MoAlAc2O6 (space group #225) | r2SCAN | site magnetic moment (max.) 1.54 μB | spontaneous magnetization 0.00 T | lowest energy among non-FM spin configurations, referenced to FM -46.9 meV per magnetic atom
KSiBO4 (space group P-6) | HSE06 | magnetic moment per atom 0.00 μ_B/atom
PtIrYSi2 (space group #129) | PBE | magnetic moment per atom 0.00 μ_B/atom
ZnPt2Co (space group #139) | PBE | atomic volume 14.1 A^3/atom
ZrCuTlSe3 (space group #63) | HSE06 under pressure (with r²SCAN's cells and pressures) | HSE06 band gap volume deformation potential 0.21 eV | change in the lowest direct HSE06 energy gap per unit volumetric strain 0.22 eV | abs(∂E_g/∂ln V) (HSE06) 0.21 eV
MnLiF3 (space group #146) | r2SCAN | formation energy from the elements -2.96 eV/atom
NaVO2 (space group Pnma) | r²SCAN+U | magnetic moment per atom 0.00 μ_B/atom
Si2O3Cl2 (space group #150) | vdW-DF-cx | formation energy from the elements -2.29 eV/atom
GaMg3N3 (space group #160) | r2SCAN | magnetic moment per atom 0.00 μ_B/atom
CeCoP (space group P63/mmc) | r2SCAN | rigidity modulus 19 GPa | Young's modulus of elasticity 52 GPa
La4Sn2ICl3 (space group P3m1) | r²SCAN+rVV10 | atomic volume 33.0 A^3/atom
Sr2Mn2N3 (space group C2/c) | PBE | crystallographic density D_x 4.40 g/cm3 | formation energy with respect to competing phases 69 meV per atom | atomisation energy per atom 4.43 eV/atom